{"formula": "Ca2GaAlSi2", "sg": "P3m1, #156", "xc": "PBEsol", "London magnetic penetration depth of the defect-free crystal [nm]": 72, "clean-limit coherence length [nm]": 47, "superconducting gap variation over the Fermi surface [%]": 86, "product λ⟨ω²⟩ of EPC constant and mean square phonon frequency [meV²]": 226}
{"formula": "CaGaSi", "sg": "P-6m2, #187", "xc": "PBEsol", "London magnetic penetration depth of the defect-free crystal [nm]": 69, "clean-limit coherence length [nm]": 59, "superconducting gap variation over the Fermi surface [%]": 84, "product λ⟨ω²⟩ of EPC constant and mean square phonon frequency [meV²]": 208}